monoclinic ZrO2 in P21/c, Ga on Zr's site next to Ge on Zr's site, charge 0, spin 1/2, about C1 symmetry, nucleus: Zr with 7 O at 2.07 to 2.24 Å, 3.89 Å from the atom with the most spin by HSE06 (remark: a lower, rearranged state exists) -> ⁹¹Zr quadrupole coupling constant C_Q -31.1 MHz, asymmetry parameter η 0.60, site spin magnetisation (Voronoi-cell integration) 0.000 electrons, atomic d spin population ρ_d (PAW sphere) -0.001 electrons
ordered Hf₀.₅Zr₀.₅O₂ in Pc, #7, Hᵢ–Y_Zr complex, polar orthorhombic phase, Hf and Zr in alternate (001) planes, charge -1, spin 1/2, about C1 symmetry, nucleus: Zr with 7 O at 2.04 to 2.31 Å, 3.55 Å from the atom with the most spin by HSE06 (remark: not checked against measurements; this charge is never the stable one) -> ⁹¹Zr quadrupole coupling constant C_Q 21.5 MHz, asymmetry parameter η 0.70